First-principles data

formula & symmetry & case & theory & remark & result \\
\hline
pristine Co(0001) & - & surface Co atom (bonded to 9 Co, and to Al of the adsorbate; level with the adsorbate-free surface's top heavy atom; one of 3 alike) beside reacted AlHMe2 (split into CH3Al (on Co), H (on Co) and CH3 (on Co)), at a coverage of 1.19/nm² & r2SCAN on r2SCAN+rVV10 geometries & other products may be lower & Bader charge of Co (ground state) -0.41 e; Bader charge of Co (with the core hole, counting its charge) -0.40 e; local spin moment of Co (ground state) 1.69 μB; local spin moment of Co (with the core hole) 0.39 μB \\
amorphous indium gallium oxide with an atomic In:Ga ratio of 1:1 & - & O atom (bonded to 3 In and 1 Ga; 3.41 Å from the defect) at interstitial H (charge +1; as a hydroxyl; nearest metals In at 2.6 Å, In at 2.6 Å, In at 3.0 Å, In at 3.4 Å and In at 3.4 Å) & LAK on r2SCAN geometries & such values missed their lab check; a learned potential made the glass & quadrupole coupling C_Q of ¹⁷O 2.43 MHz \\
α-cristobalite SiO$_2$(101) surface with 4.9 single silanol groups per nm² & - & band of the wag of CH2 bonded to C and N (one mode per cell) at the reacting site before the step O-Hf(NEtMe)(OH)2* + H2O → O-Hf(OH)3* + HNEtMe (earlier: Hf(NEtMe)4 binds at O-H and loses NEtMe as HNEtMe, then H2O replaces the grafted group's NEtMe with OH, releasing HNEtMe (twice)), cell area 1.6 nm² & DFT (PBEsol) & such values missed their lab check in r2SCAN+rVV10 & harmonic wavenumber 1315 cm-1 \\
a free-standing (011) film of 5 cation layers cut from polar orthorhombic (Pmn21) HfO2 & - & indexed on a 3.4 × 5.1 × 3.8 Å cell, with 1 HF taken up on each face per 43 Å² cell, faces named by its polarization as cut & PBEsol on r2SCAN+rVV10 geometries & not checked against measurements; the film left that phase as it relaxed, and what it became depends on the search & excess energy per surface area (mean of both faces, relative to the crystal and free HF at 0 K) 0.116 J/m²; energy relative to the bulk monoclinic (P21/c) phase and free HF at 0 K 146.6 meV per cation \\
single O$_2$ molecule on suspended graphene with one H-terminated nanopore (one six-atom ring missing, one H on each of 6 rim atoms) & - & - & r2SCAN+rVV10 & - & zero-point correction to the energy relative to the free gas (at the transition state for passing through) 0.034 eV \\
a 3-atom Sb cluster on bare InP(110) & - & lowest form found, unreacted with the surface & rev-vdW-DF2 & the same calculation in r2SCAN+rVV10 missed its lab check & binding energy per atom against isolated adatoms (positive if bound) 0.50 eV; energy to detach one atom as an isolated adatom 0.83 eV; binding energy per atom against free atoms (positive if bound) 2.68 eV \\
isolated h-BN monolayer & - & one impact of a neutral 5 eV Cl atom, incident along the normal, aimed at a point 0.1 Å from the highest B atom, on a line that passes 0.10 Å from B at the top and 1.38 Å from N at the top, slab at 0 K & r2SCAN molecular dynamics & not checked against measurements; one trajectory, not a mean & energy along the normal that the reflected Cl lacks to escape 0.03 eV; lateral kinetic energy of the reflected Cl (as it comes clear) 0.2 eV \\
wurtzite AlN & P63mc & Hf on Al's site next to Hf on Al's site, charge 0, spin 1, about Cs symmetry & HSE06 hybrid DFT & the ground state is unsure & net spin on all the Al atoms 0.34 electrons; net spin on all the Hf atoms 1.10 electrons; net spin on all the N atoms 0.55 electrons \\
monoclinic zirconia & - & O-site Cl neighboring Zr-site Sc (Cl$_\text{O}$–Sc$_\text{Zr}$), charge -1, spin 1/2, on the O site with 3 Zr at a mean 2.09 Å, about C1 symmetry, nucleus: Zr with 6 O at 2.11 to 2.28 Å and 1 Cl at 2.44 Å, with the most spin & DD-PBE0 on HSE06 geometries & hardly checked against measurements for such a metal; the orbital term is left out, and may be large; the isotropic part lacks core polarization & axial ⁹¹Zr hyperfine coupling b (A∥ = a + 2b) -10.6 MHz \\
CaO(s) & Fm-3m & etch reaction CaO(s) + 2 HCOOH(g) → Ca(HCOO)2(g) + H2O(g) & ωB97M-V//r2SCAN+rVV10 & only r2SCAN+rVV10 has a lab check's verdict & overall reaction energy per atom removed 0.59 eV \\
a C dangling bond (backed by three Si) with added H near the interface of SiO2 on the polar faces of 4H-SiC (model 3) & - & 0.9 Å into the 4H-SiC from interface 2, the C face, (000-1), of 4H-SiC against SiO2 & HSE06 hybrid DFT & one site in one model; a lower structure may be missing; this method missed its lab check & binding energy (positive if bound) relative to a free H atom (charge 0 before and after) 4.48 eV; binding energy (positive if bound) relative to a free H atom (Fermi level at the VBM of 4H-SiC) 4.48 eV; binding energy (positive if bound) relative to a free H atom (Fermi level at mid-gap of 4H-SiC) 4.48 eV; binding energy (positive if bound) relative to a free H atom (Fermi level at the CBM of 4H-SiC) 3.14 eV \\
CHCN adsorbed on Al/Ru-terminated RuAl(110) & - & - & rev-vdW-DF2 & this method missed its lab check & formation energy (against CH4(g), NH3(g) and H2(g)) 3.19 eV \\
Ge(GeH$_3$)$_3$-GeH$_3$ + F⁻ + NH$_4$⁺ in water, Ge-Ge bond cleavage (cluster model of germanium) & - & explicit solvation by 3 extra waters, 1 molar etchant in preassociated form, direct channel, not via an adduct & ωB97M-V/SMD//B3LYP-D4 & this method missed its lab check & electronic energy of the reactant complex relative to the separated reactants -34.0 kJ/mol; electronic energy of the intermediate relative to the separated reactants (with the bond broken and a new group on the center) 90.6 kJ/mol; electronic energy of the second transition state relative to the separated reactants (H transfer) 131.4 kJ/mol; electronic energy of the product complex relative to the separated reactants 29.4 kJ/mol \\
gas-phase protolysis Ir(EtCp)(CO)2 + HI → IrI(CO)2 + EtCpH & - & EtCpH: 1-ethylcyclopentadiene & r2SCAN-D4//ωB97X-D3(BJ) & the same calculation in ωB97M-V missed its lab check on activation energies & activation enthalpy at 298 K (from separated reactants, singlet path) 71.2 kJ/mol \\
reaction of adsorbed N$_2$H$_4$ with adsorbed Cl to give adsorbed NH$_2$NH and adsorbed HCl on Mo(110) pre-covered with 5.3 Cl atoms per nm² & - & surface cell area 1.12 nm² & rev-vdW-DF2 & not checked against measurements; the layer rearranges into a higher form than its reference, and a lower one may exist; an adsorbed state may be short-lived & reaction energy (each species adsorbed separately) 0.99 eV \\
a single S adatom on bare ZrN(100) & - & - & transition-state theory on r2SCAN+rVV10 & this method missed its lab check on barriers; the program warned about an electronic state & rate per path of hopping in the easiest direction (25 °C) 9.2e+08 s⁻¹; rate per path of hopping in the easiest direction (100 °C) 5.4e+09 s⁻¹; rate per path of hopping in the easiest direction (250 °C) 4e+10 s⁻¹; rate per path of hopping in the easiest direction (400 °C) 1.2e+11 s⁻¹ \\
layered hexagonal (held flat) ZnO with Na on 8.33% of the cation sites and Al on 8.33% of the cation sites & - & stress-free, one quasi-random Zn40Na4Al4O48 cell & r2SCAN+rVV10 & not checked against measurements & energy relative to the wurtzite phase 63.0 meV per formula unit \\
amorphous In-Ga-Zn-O (In:Ga:Zn = 2:3:1) & - & O atom (bonded to 2 In and 1 Ga at 1.87 to 2.11 Å), undefected host, quenched structure no. 6 & HSE06 on r2SCAN geometries & such values missed their lab check; a learned potential made the glass & quadrupole coupling C_Q of ¹⁷O 4.67 MHz \\
ZnO (zinc oxide) & - & Zn-site Pd (Pd$_\text{Zn}$), orientation-averaged, defect charge +1, spin moment 3 μ$_B$, concentration 1·10²⁰ cm⁻³, neglecting scattering by free electrons and holes & PBEsol (partly with r2SCAN force constants) + T-matrix and Boltzmann transport & the same calculation in r2SCAN missed its lab check on dopants that give free carriers; the defect's scattering is probably a little low; leaves out scattering by the defect's spin or reorientation & lattice thermal conductivity at 200 K 44.7 W/(m K); lattice thermal conductivity at 400 K 22.7 W/(m K); lattice thermal conductivity at 600 K 14.8 W/(m K) \\
BiSbTe$_3$ & P2/m, no. 10 & Te-site F (F$_\text{Te}$), ordered alloy, 1e site, first shell of 2 Sb and 4 Bi atoms, mean neighbour distance 3.23 Å & HSE06 hybrid DFT & - & distance from the F atom to its nearest neighbour, Bi (charge +1) 2.43 Å; displacement of the F atom from the lattice site (charge +1) 1.10 Å; distance from the F atom to its nearest neighbour, Bi (charge -1) 2.50 Å; displacement of the F atom from the lattice site (charge -1) 1.30 Å \\
Hf-site Si in O-enriched Mo(110)/m-HfO$_2$(010)/Mo(110) (+5.6 O/nm²) & - & in m-HfO$_2$, 10.6 Å from the outermost atomic plane of the electrode at interface 2, coordinated by 7 O, 9.4×10¹³ cm⁻² & LAK & one site in one model & charge state at the electrode's Fermi level 0.00 e; number of Bader electrons that the electrode gains from the defect 0.01; Bader charge of the Si atom 3.32 e \\
gas-phase ligand exchange Mo((CH3)3CN)2(N(CH3)2)2 + AlH3 → MoH((CH3)3CN)2(N(CH3)2) + AlH2(N(CH3)2) & - & - & PW6B95-D3(BJ)//ωB97X-D3(BJ) & not checked against measurements & reaction enthalpy at 298 K -43.4 kJ/mol \\
O vacancy near the Si(001)/nitrided SiO$_2$ interface & - & 2-coordinated site (all Si) in amorphous SiO$_2$, 2.7 Å away from interface 1 & TASK & one site in one model; the same calculation in HSE06 missed its lab check & effective correlation energy U (charge +1) -0.34 eV \\
H loss from cyclo[C(CH$_2$CH$_3$)CH$_2$CH$_2$CH$_2$CH$_2$]* to the surface, giving cyclo[C(CH$_2$CH$_3$)CH$_2$CH$_2$CH$_2$CH]* + H*, on Ir(100) & - & - & harmonic transition-state theory on RPBE//rev-vdW-DF2 & - & log10 of the forward rate constant in s⁻¹ (200 °C) 10.8; log10 of the forward rate constant in s⁻¹ (300 °C) 11.2; log10 of the forward rate constant in s⁻¹ (400 °C) 11.5; log10 of the backward rate constant in s⁻¹ (300 °C, per site at unit coverages) 4.8 \\